Relaxed structures from a DFT study of B on C's site next to interstitial C in C (Fd-3m)

They can include metastable forms and reference structures, such as a clean host or a free molecule. Learned potentials proposed many of the starting structures, and made any amorphous part.

A periodic cell (BC256, charge -1, net moment 2 μB), relaxed in r2SCAN:
257
Lattice="-7.1201 7.1201 7.1201 7.1201 -7.1201 7.1201 7.1201 7.1201 -7.1201" pbc="T T T"
C 5.342 7.107 -5.339
C 8.003 6.228 -4.451
C 6.23 8.008 -4.455
C 4.45 6.227 -4.448
C 7.119 3.552 -3.552
C 5.34 5.336 -3.557
C 3.568 7.129 -3.562
C 7.118 7.12 -3.563
C 3.571 10.668 -3.567
C 6.228 2.667 -2.665
C 9.797 2.671 -2.67
C 8.009 4.45 -2.669
C 4.449 4.455 -2.666
C 6.231 6.231 -2.67
C 2.683 6.254 -2.672
C 4.458 8.015 -2.672
C 2.678 9.783 -2.674
C 2.653 2.676 -2.649
C 3.55 1.781 -1.78
C 7.12 1.779 -1.78
C 5.338 3.56 -1.78
C 8.904 3.559 -1.783
C 1.836 3.666 -1.766
C 7.12 5.339 -1.781
C 3.584 5.374 -1.776
C 1.787 7.137 -1.778
C 5.35 7.128 -1.779
C 3.568 8.901 -1.78
C 1.785 10.665 -1.782
C 9.788 0.888 -0.885
C 4.445 2.673 -0.891
C 8.011 2.667 -0.895
C 6.23 4.447 -0.894
C 2.71 4.511 -0.887
C 4.466 6.247 -0.889
C 8.009 6.229 -0.892
C 0.895 6.258 -0.884
C 2.677 8.018 -0.886
C 0.89 9.782 -0.889
C 2.679 11.549 -0.889
C 0.901 13.286 -0.879
C 0.952 2.9 -0.828
C 7.117 0.007 -0.008
C 1.753 1.806 -0.026
C 5.334 1.781 -0.006
C 8.901 1.777 -0.003
C 3.564 3.575 -0.002
C 7.121 3.551 -0.011
C 5.345 5.341 -0.003
C 8.901 5.334 -0.005
C 1.792 5.378 0.013
C 0.001 7.137 0.008
C 3.572 7.133 0.008
C 1.782 8.903 0.003
C -0.003 10.665 0.006
C 1.785 12.428 0.006
C -0.014 14.143 0.046
C 0.013 3.666 0.056
C 6.228 -0.874 0.876
C 0.869 0.886 0.873
C 4.44 0.894 0.881
C 8.009 0.894 0.884
C 11.579 0.88 0.879
C -0.87 2.676 0.873
C 2.662 2.679 0.883
C 6.227 2.666 0.882
C 9.798 2.665 0.881
C 8.011 4.431 0.874
C 0.892 4.511 0.931
C 4.453 4.453 0.89
C 2.679 6.249 0.9
C 6.232 6.219 0.884
C -0.893 6.254 0.904
C 0.893 8.018 0.898
C 4.46 8.015 0.901
C -0.894 9.783 0.898
C 2.672 9.786 0.892
C 0.89 11.549 0.9
C -0.893 13.294 0.925
C 3.556 -1.774 1.776
C 7.115 -1.75 1.761
C 1.771 0.001 1.768
C 5.333 0.01 1.77
C 8.901 0.007 1.774
C -0.001 1.781 1.77
C 3.55 1.785 1.771
C 7.118 1.779 1.773
C 10.69 1.775 1.769
C 8.907 3.547 1.769
C 1.777 3.575 1.785
C 5.338 3.552 1.773
C 3.563 5.345 1.784
C 7.124 5.305 1.756
C 0.003 5.374 1.805
C -1.783 7.129 1.789
C 1.787 7.133 1.792
C 5.355 7.114 1.785
C 0 8.901 1.789
C 3.566 8.913 1.787
C -1.788 10.668 1.791
C 1.78 10.674 1.786
C -0.005 12.43 1.8
C 6.227 -2.615 2.637
C 8.018 6.163 2.633
C 2.662 -2.662 2.672
C 9.785 -2.665 2.675
C 4.441 -0.873 2.662
C 8.012 -0.868 2.66
C 2.66 0.894 2.661
C 6.225 0.897 2.663
C 9.797 0.893 2.663
C -2.661 2.665 2.661
C 0.888 2.673 2.665
C 4.443 2.667 2.663
C 8.013 2.662 2.662
C 6.228 4.427 2.659
C 9.8 4.43 2.662
C -0.886 4.455 2.67
C 2.67 4.453 2.673
C -2.669 6.227 2.67
C 0.89 6.247 2.686
C 4.455 6.226 2.675
C -0.893 8.015 2.679
C 2.681 8.015 2.681
C -2.68 9.785 2.68
C 0.892 9.786 2.678
C -0.892 11.553 2.684
C 7.117 -3.451 3.52
C 5.329 -1.747 3.55
C 8.913 5.301 3.547
C 7.135 7.008 3.495
C 10.669 -3.56 3.567
C 3.554 -3.543 3.554
C 1.773 -1.773 3.558
C 8.911 -1.742 3.555
C 3.549 0.01 3.553
C 7.118 0.015 3.554
C -1.774 1.779 3.555
C 1.773 1.781 3.555
C 5.334 1.78 3.554
C 8.905 1.779 3.554
C 7.12 3.544 3.553
C -0.001 3.56 3.558
C 3.552 3.552 3.558
C -1.777 5.336 3.56
C 1.776 5.341 3.566
C 5.332 5.306 3.552
C -3.559 7.107 3.563
C 0.001 7.128 3.57
C 3.564 7.114 3.576
C -1.786 8.899 3.566
C 1.786 8.901 3.566
C 6.204 -4.205 4.425
C 4.416 -2.615 4.448
C 8.03 -2.597 4.436
C 2.655 -0.874 4.448
C 6.225 -0.864 4.446
C 0.884 0.892 4.448
C 4.442 0.897 4.446
C 8.012 0.897 4.447
C -0.886 2.667 4.448
C 2.661 2.666 4.448
C 6.226 2.662 4.447
C -2.656 4.433 4.449
C 4.438 4.427 4.448
C 8.014 4.423 4.445
C -4.416 6.174 4.447
C 6.214 6.163 4.435
C 0.886 4.447 4.45
C -0.891 6.23 4.452
C 2.664 6.219 4.453
C -2.676 8.008 4.451
C 0.891 8.012 4.456
C 4.444 7.977 4.491
C 5.3 -3.451 5.337
C 3.54 -1.75 5.335
C 7.122 -1.735 5.342
C 1.771 0.007 5.338
C 5.334 0.015 5.339
C -0.001 1.779 5.34
C 3.552 1.779 5.339
C 7.119 1.78 5.339
C 5.332 3.544 5.341
C -1.772 3.552 5.339
C 1.769 3.551 5.342
C -3.54 5.31 5.336
C -0.002 5.339 5.341
C 3.535 5.305 5.345
C 7.117 5.298 5.338
C -5.295 7.023 5.327
C -1.784 7.12 5.338
C 1.78 7.117 5.343
C 3.564 8.889 5.345
C 7.139 -4.686 5.361
C 5.274 7.008 5.356
C 4.466 -4.444 6.208
C 2.671 -2.667 6.224
C 4.439 -0.868 6.232
C -0.885 0.892 6.232
C 2.664 0.894 6.23
C 6.226 0.897 6.233
C -2.663 2.666 6.233
C 0.884 2.667 6.232
C 4.442 2.662 6.233
C -0.89 4.45 6.23
C 2.653 4.431 6.232
C 6.224 4.423 6.235
C -2.672 6.228 6.224
C 0.888 6.229 6.23
C 4.412 6.163 6.239
C -4.468 8.006 6.21
C -0.893 8.012 6.225
C 6.215 -2.597 6.251
C 6.173 7.785 6.27
C 5.369 -5.362 7.086
C 3.571 -3.562 7.113
C 5.334 -1.742 7.132
C 0.002 -0.003 7.12
C 3.554 0.007 7.121
C -1.774 1.781 7.127
C 1.777 1.777 7.121
C 5.334 1.779 7.126
C 3.549 3.547 7.127
C -3.555 3.554 7.121
C -0.003 3.559 7.124
C -1.783 5.347 7.114
C 1.774 5.334 7.121
C 5.326 5.301 7.134
C -3.572 7.121 7.112
C 3.555 7.104 7.119
C 4.454 -2.665 8.006
C 2.671 -0.894 8.007
C 0.894 0.888 8.009
C 4.442 0.893 8.018
C -0.891 2.671 8.018
C 2.66 2.665 8.019
C 4.442 4.43 8.02
C -2.669 4.458 8.003
C 0.884 4.453 8.012
C -4.456 6.226 8.005
C 2.666 6.226 8.012
C 5.346 -3.56 8.889
C 3.563 -1.785 8.897
C 1.778 -0.016 8.895
C 0.004 1.769 8.904
C 3.548 1.775 8.911
C -1.787 3.577 8.894
C 1.772 3.558 8.912
C 3.557 5.335 8.904
C -0.849 0.857 9.785
C 2.658 0.881 9.8
C -2.679 2.698 9.782
C 0.868 2.676 9.806
B -1.744 1.797 10.717
C 1.745 1.758 10.709
C 0.929 0.665 11.514
C -0.01 1.138 12.451

A periodic cell (BC256, charge -1, net moment 2 μB), relaxed in HSE06:
257
Lattice="-7.0907 7.0907 7.0907 7.0907 -7.0907 7.0907 7.0907 7.0907 -7.0907" pbc="T T T"
C 5.321 7.079 -5.316
C 6.203 4.416 -4.416
C 4.432 6.203 -4.429
C 7.971 6.203 -4.432
C 7.09 3.539 -3.536
C 5.318 5.315 -3.541
C 3.554 7.101 -3.547
C 6.203 2.657 -2.653
C 9.758 2.661 -2.658
C 4.431 4.437 -2.654
C 7.977 4.432 -2.657
C 2.673 6.23 -2.66
C 6.206 6.206 -2.658
C 4.441 7.983 -2.66
C 2.667 9.744 -2.662
C 2.642 2.666 -2.638
C 3.536 1.774 -1.772
C 7.091 1.773 -1.772
C 5.316 3.546 -1.772
C 8.868 3.545 -1.774
C 1.83 3.652 -1.759
C 7.091 5.318 -1.773
C 3.57 5.353 -1.768
C 1.781 7.108 -1.77
C 5.328 7.1 -1.77
C 3.554 8.865 -1.771
C 1.778 10.622 -1.774
C 6.202 0.89 -0.891
C 9.748 0.886 -0.88
C 4.427 2.663 -0.887
C 7.979 2.657 -0.891
C 6.205 4.43 -0.889
C 2.7 4.494 -0.881
C 0.892 6.233 -0.879
C 4.448 6.223 -0.884
C 2.667 7.986 -0.882
C 0.887 9.743 -0.884
C 2.669 11.503 -0.885
C 0.897 13.234 -0.875
C 0.953 2.889 -0.819
C 7.089 0.008 -0.007
C 1.747 1.8 -0.025
C 5.313 1.774 -0.005
C 8.865 1.771 -0.002
C 7.092 3.537 -0.01
C 3.55 3.561 -0.001
C 5.324 5.319 -0.003
C 8.865 5.314 -0.004
C 1.785 5.356 0.014
C 0.002 7.108 0.009
C 3.558 7.105 0.009
C 1.776 8.867 0.004
C -0.002 10.622 0.007
C 1.779 12.378 0.007
C -0.012 14.086 0.047
C 0.013 3.652 0.058
C 6.202 -0.869 0.873
C 9.747 -0.889 0.889
C 0.866 0.883 0.87
C 4.423 0.892 0.878
C 7.977 0.891 0.882
C 11.532 0.878 0.876
C -0.866 2.666 0.87
C 2.652 2.669 0.88
C 6.202 2.656 0.879
C 9.758 2.655 0.878
C 4.435 4.435 0.888
C 7.979 4.413 0.871
C 0.89 4.494 0.928
C -0.888 6.23 0.901
C 2.669 6.225 0.897
C 6.207 6.194 0.882
C 0.89 7.986 0.895
C 4.443 7.983 0.899
C -0.89 9.744 0.895
C 2.661 9.746 0.889
C 0.887 11.503 0.897
C -0.89 13.24 0.922
C 7.095 5.283 1.749
C 3.542 -1.766 1.77
C 10.634 -1.777 1.777
C 7.087 -1.742 1.754
C 1.765 0.002 1.762
C 5.311 0.011 1.764
C 8.865 0.008 1.768
C 0 1.774 1.764
C 3.536 1.778 1.765
C 7.09 1.773 1.767
C 10.647 1.769 1.763
C 5.316 3.538 1.767
C 8.871 3.534 1.763
C 1.771 3.561 1.778
C 3.549 5.324 1.778
C 0.003 5.353 1.798
C -1.775 7.101 1.783
C 1.781 7.105 1.786
C 5.334 7.085 1.778
C 0 8.865 1.782
C 3.552 8.877 1.78
C -1.779 10.625 1.785
C 1.774 10.631 1.779
C -0.004 12.38 1.794
C 6.201 -2.603 2.626
C 6.203 4.41 2.649
C 7.987 6.138 2.622
C 9.746 -2.653 2.665
C 2.652 -2.65 2.662
C 4.424 -0.868 2.652
C 7.979 -0.864 2.65
C -0.885 0.885 2.655
C 2.65 0.892 2.651
C 6.201 0.894 2.653
C 9.758 0.89 2.653
C -2.649 2.655 2.651
C 0.885 2.663 2.655
C 4.425 2.657 2.653
C 7.981 2.653 2.652
C -0.882 4.437 2.66
C 2.659 4.435 2.663
C 9.76 4.412 2.652
C -2.657 6.203 2.66
C 0.888 6.223 2.676
C 4.437 6.201 2.665
C -0.888 7.983 2.669
C 2.671 7.983 2.671
C -2.668 9.746 2.67
C 0.889 9.747 2.668
C 3.54 -3.527 3.541
C 7.09 -3.435 3.506
C 1.766 -1.765 3.544
C 5.308 -1.739 3.536
C 8.876 -1.734 3.541
C -0.002 0.001 3.543
C 3.535 0.011 3.54
C 7.09 0.015 3.541
C -1.766 1.773 3.541
C 1.766 1.774 3.541
C 5.313 1.774 3.541
C 8.869 1.773 3.541
C -3.534 3.534 3.54
C 0 3.546 3.544
C 3.538 3.538 3.545
C 7.092 3.531 3.54
C -1.77 5.315 3.547
C 5.31 5.285 3.538
C 8.877 5.28 3.534
C 7.106 6.98 3.481
C -3.544 7.079 3.549
C 10.625 -3.545 3.553
C 1.769 5.319 3.552
C 0.001 7.1 3.557
C 3.55 7.085 3.562
C -1.778 8.864 3.553
C 1.779 8.865 3.553
C 6.178 -4.184 4.407
C 4.398 -2.603 4.43
C 7.998 -2.587 4.419
C 2.645 -0.869 4.431
C 6.2 -0.86 4.429
C 0.881 0.89 4.431
C 4.425 0.894 4.429
C 7.98 0.894 4.43
C -0.882 2.657 4.431
C 2.651 2.656 4.43
C 6.201 2.653 4.43
C -2.645 4.416 4.431
C 0.883 4.43 4.433
C 4.421 4.41 4.431
C 7.982 4.406 4.427
C -4.397 6.149 4.429
C 6.19 6.14 4.418
C -0.886 6.206 4.434
C 2.653 6.194 4.436
C -2.664 7.976 4.434
C 0.889 7.98 4.438
C 4.425 7.944 4.475
C 7.112 -4.663 5.341
C 5.277 -3.435 5.318
C 3.526 -1.742 5.315
C 7.093 -1.729 5.321
C 1.765 0.008 5.317
C 5.312 0.015 5.318
C 0 1.773 5.319
C 3.539 1.773 5.318
C 7.09 1.774 5.318
C -1.764 3.539 5.319
C 1.762 3.537 5.321
C 5.311 3.531 5.32
C -3.525 5.289 5.315
C -0.001 5.318 5.32
C 3.521 5.283 5.323
C 7.089 5.278 5.317
C -5.272 6.995 5.307
C 5.253 6.98 5.335
C -1.776 7.092 5.317
C 1.773 7.089 5.322
C 3.549 8.854 5.324
C 4.448 -4.425 6.184
C 2.661 -2.655 6.2
C 6.191 -2.587 6.226
C 0.886 -0.886 6.204
C 4.422 -0.864 6.208
C -0.881 0.89 6.208
C 2.653 0.891 6.205
C 6.202 0.894 6.208
C -2.651 2.656 6.208
C 0.881 2.657 6.207
C 4.424 2.653 6.209
C -0.886 4.432 6.205
C 2.643 4.413 6.207
C 6.199 4.406 6.21
C 4.394 6.138 6.215
C -2.66 6.203 6.199
C 0.885 6.205 6.205
C 6.145 7.755 6.248
C -4.449 7.974 6.185
C 5.347 -5.339 7.058
C 3.557 -3.546 7.084
C 5.313 -1.734 7.104
C 0.003 -0.002 7.092
C 3.54 0.008 7.093
C -1.766 1.774 7.098
C 1.77 1.771 7.093
C 5.312 1.773 7.098
C -3.54 3.54 7.093
C -0.003 3.545 7.096
C 3.535 3.534 7.099
C -1.775 5.326 7.085
C 1.768 5.314 7.093
C 5.305 5.28 7.106
C -3.557 7.093 7.084
C 3.541 7.076 7.09
C 4.437 -2.653 7.974
C 2.661 -0.889 7.975
C 0.891 0.886 7.977
C 4.424 0.89 7.986
C -0.886 2.661 7.986
C 2.65 2.655 7.987
C -2.657 4.441 7.971
C 0.881 4.436 7.98
C 4.424 4.412 7.989
C -4.437 6.202 7.973
C 5.325 -3.545 8.854
C 3.549 -1.777 8.862
C 1.771 -0.015 8.86
C 0.005 1.763 8.868
C 3.534 1.769 8.875
C 1.765 3.545 8.876
C -1.778 3.564 8.859
C -0.844 0.853 9.744
C -2.668 2.689 9.741
C 2.648 0.878 9.761
C 0.865 2.666 9.767
B -1.736 1.79 10.674
C 1.739 1.752 10.666
C 0.93 0.664 11.464
C -0.011 1.133 12.399

A periodic cell (BC256, charge -1), relaxed in HSE06:
257
Lattice="-7.0907 7.0907 7.0907 7.0907 -7.0907 7.0907 7.0907 7.0907 -7.0907" pbc="T T T"
C 5.321 7.079 -5.316
C 6.203 4.416 -4.416
C 4.432 6.203 -4.429
C 7.971 6.203 -4.432
C 7.09 3.539 -3.536
C 5.318 5.315 -3.541
C 3.554 7.101 -3.547
C 6.203 2.657 -2.653
C 9.758 2.661 -2.658
C 4.431 4.437 -2.654
C 7.977 4.432 -2.657
C 2.673 6.23 -2.66
C 6.206 6.206 -2.658
C 4.441 7.983 -2.66
C 2.667 9.743 -2.662
C 2.642 2.666 -2.638
C 3.536 1.774 -1.772
C 7.091 1.773 -1.772
C 5.316 3.546 -1.772
C 8.868 3.545 -1.774
C 1.829 3.652 -1.759
C 7.092 5.318 -1.773
C 3.57 5.353 -1.768
C 1.781 7.108 -1.77
C 5.328 7.1 -1.77
C 3.554 8.865 -1.771
C 1.778 10.622 -1.773
C 6.202 0.89 -0.891
C 9.748 0.886 -0.88
C 4.427 2.663 -0.887
C 7.979 2.657 -0.891
C 6.205 4.43 -0.889
C 2.7 4.494 -0.882
C 0.892 6.233 -0.879
C 4.448 6.223 -0.884
C 2.667 7.986 -0.882
C 0.888 9.743 -0.884
C 2.669 11.503 -0.885
C 0.897 13.234 -0.875
C 0.953 2.889 -0.819
C 7.089 0.008 -0.007
C 1.747 1.8 -0.025
C 5.313 1.774 -0.005
C 8.865 1.771 -0.002
C 7.092 3.537 -0.01
C 3.55 3.561 -0.001
C 5.324 5.319 -0.003
C 8.865 5.314 -0.004
C 1.785 5.356 0.014
C 0.002 7.108 0.009
C 3.558 7.105 0.009
C 1.776 8.867 0.004
C -0.002 10.622 0.007
C 1.779 12.378 0.007
C -0.012 14.086 0.047
C 0.013 3.652 0.058
C 6.202 -0.869 0.873
C 9.747 -0.889 0.889
C 0.866 0.883 0.87
C 4.423 0.892 0.878
C 7.977 0.891 0.882
C 11.532 0.878 0.876
C -0.866 2.666 0.87
C 2.652 2.669 0.88
C 6.202 2.656 0.879
C 9.758 2.655 0.878
C 4.435 4.435 0.888
C 7.979 4.413 0.871
C 0.89 4.494 0.928
C -0.888 6.23 0.901
C 2.669 6.225 0.897
C 6.207 6.194 0.882
C 0.89 7.986 0.895
C 4.443 7.983 0.899
C -0.89 9.744 0.896
C 2.661 9.746 0.889
C 0.887 11.503 0.897
C -0.89 13.24 0.922
C 7.095 5.283 1.749
C 3.542 -1.766 1.77
C 10.634 -1.777 1.777
C 7.087 -1.741 1.754
C 1.765 0.002 1.762
C 5.311 0.011 1.764
C 8.865 0.008 1.768
C 0 1.774 1.764
C 3.537 1.778 1.765
C 7.09 1.773 1.767
C 10.647 1.769 1.763
C 5.316 3.538 1.767
C 8.871 3.534 1.763
C 1.771 3.561 1.778
C 3.55 5.324 1.778
C 0.003 5.353 1.798
C -1.775 7.101 1.783
C 1.781 7.105 1.786
C 5.334 7.085 1.778
C 0 8.865 1.782
C 3.552 8.877 1.78
C -1.779 10.625 1.785
C 1.774 10.631 1.779
C -0.004 12.38 1.794
C 6.201 -2.603 2.626
C 6.203 4.41 2.649
C 7.987 6.138 2.622
C 9.746 -2.653 2.665
C 2.652 -2.65 2.662
C 4.424 -0.868 2.652
C 7.979 -0.864 2.65
C -0.885 0.885 2.655
C 2.65 0.892 2.651
C 6.201 0.894 2.653
C 9.758 0.89 2.653
C -2.649 2.655 2.651
C 0.885 2.663 2.655
C 4.425 2.657 2.653
C 7.981 2.653 2.652
C -0.882 4.437 2.66
C 2.659 4.435 2.663
C 9.76 4.412 2.652
C -2.657 6.203 2.66
C 0.888 6.223 2.676
C 4.437 6.201 2.665
C -0.888 7.983 2.669
C 2.671 7.983 2.671
C -2.668 9.746 2.67
C 0.889 9.747 2.668
C 3.54 -3.527 3.541
C 7.09 -3.435 3.506
C 1.766 -1.765 3.544
C 5.308 -1.739 3.536
C 8.876 -1.734 3.541
C -0.002 0.001 3.543
C 3.535 0.011 3.54
C 7.09 0.015 3.541
C -1.766 1.773 3.541
C 1.766 1.774 3.541
C 5.313 1.774 3.541
C 8.869 1.773 3.541
C -3.534 3.534 3.54
C 0 3.546 3.544
C 3.538 3.538 3.545
C 7.092 3.531 3.54
C -1.769 5.315 3.547
C 5.31 5.285 3.538
C 8.877 5.28 3.534
C 7.106 6.98 3.481
C -3.544 7.079 3.549
C 10.625 -3.545 3.554
C 1.769 5.319 3.552
C 0.001 7.1 3.557
C 3.55 7.085 3.562
C -1.778 8.864 3.553
C 1.779 8.865 3.553
C 6.178 -4.183 4.406
C 4.398 -2.603 4.43
C 7.998 -2.587 4.419
C 2.645 -0.869 4.431
C 6.2 -0.86 4.429
C 0.881 0.89 4.431
C 4.425 0.894 4.429
C 7.98 0.894 4.43
C -0.882 2.657 4.431
C 2.651 2.656 4.431
C 6.201 2.653 4.43
C -2.645 4.416 4.431
C 0.883 4.43 4.433
C 4.421 4.41 4.431
C 7.982 4.406 4.427
C -4.397 6.149 4.429
C 6.19 6.14 4.418
C -0.886 6.206 4.434
C 2.653 6.194 4.436
C -2.664 7.976 4.434
C 0.889 7.98 4.438
C 4.425 7.944 4.475
C 7.112 -4.663 5.341
C 5.277 -3.435 5.318
C 3.526 -1.741 5.315
C 7.093 -1.728 5.321
C 1.765 0.008 5.317
C 5.312 0.015 5.318
C 0 1.773 5.319
C 3.539 1.773 5.318
C 7.09 1.774 5.318
C -1.764 3.539 5.319
C 1.762 3.537 5.321
C 5.311 3.531 5.32
C -3.525 5.289 5.315
C -0.001 5.318 5.32
C 3.521 5.283 5.323
C 7.089 5.278 5.317
C -5.272 6.995 5.307
C 5.253 6.98 5.335
C -1.776 7.092 5.317
C 1.773 7.089 5.322
C 3.549 8.854 5.324
C 4.448 -4.425 6.184
C 2.661 -2.655 6.2
C 6.191 -2.587 6.226
C 0.886 -0.886 6.204
C 4.422 -0.864 6.208
C -0.881 0.89 6.208
C 2.653 0.891 6.205
C 6.202 0.894 6.208
C -2.651 2.656 6.208
C 0.881 2.657 6.207
C 4.424 2.653 6.209
C -0.886 4.432 6.206
C 2.643 4.413 6.208
C 6.199 4.406 6.21
C 4.394 6.138 6.215
C -2.66 6.203 6.199
C 0.885 6.205 6.205
C 6.145 7.754 6.249
C -4.449 7.974 6.185
C 5.347 -5.339 7.058
C 3.557 -3.546 7.084
C 5.313 -1.734 7.104
C 0.003 -0.002 7.092
C 3.54 0.008 7.093
C -1.766 1.774 7.098
C 1.77 1.771 7.093
C 5.312 1.773 7.098
C -3.54 3.54 7.093
C -0.003 3.545 7.096
C 3.535 3.534 7.099
C -1.775 5.326 7.085
C 1.768 5.314 7.093
C 5.305 5.28 7.106
C -3.557 7.093 7.084
C 3.541 7.076 7.09
C 4.437 -2.653 7.974
C 2.661 -0.889 7.975
C 0.891 0.886 7.977
C 4.424 0.89 7.986
C -0.886 2.661 7.986
C 2.65 2.655 7.987
C -2.657 4.441 7.971
C 0.881 4.436 7.98
C 4.424 4.412 7.989
C -4.437 6.202 7.973
C 5.325 -3.545 8.854
C 3.549 -1.777 8.862
C 1.771 -0.015 8.86
C 0.005 1.763 8.868
C 3.534 1.769 8.875
C 1.765 3.545 8.876
C -1.778 3.564 8.859
C -0.844 0.853 9.744
C -2.668 2.689 9.741
C 2.648 0.878 9.761
C 0.865 2.666 9.767
B -1.736 1.79 10.674
C 1.739 1.752 10.666
C 0.93 0.664 11.463
C -0.01 1.133 12.399
